Simulation summary

We ran r2SCAN on HSE06 geometries on a rhenium atom occupying an aluminum lattice site in alpha-Al2O3 (R-3c, rhombohedral) (charge -1, spin 1/2, about C1 symmetry, nucleus: Al with 6 O at 1.81 to 1.98 Å, 3.47 Å from the atom with the most spin) (remark: the isotropic part lacks core polarization) and found that its ²⁷Al isotropic hyperfine coupling constant is 13.2 MHz and its ²⁷Al anisotropic hyperfine constant b (A∥ = a + 2b) is 1.00 MHz. We ran PBEsol on HSE06 geometries on S on N's site in wurtzite AlN (P63mc) (charge 0, spin 1/2, about Cs symmetry, nucleus: Al with 4 N at 1.90 to 1.93 Å, 2.66 Å from the atom with the most spin, mean of 2 alike) (remark: the isotropic part lacks core polarization) and found that its ²⁷Al isotropic hyperfine coupling constant is 21.0 MHz and its ²⁷Al anisotropic hyperfine constant b (A∥ = a + 2b) is 7.51 MHz.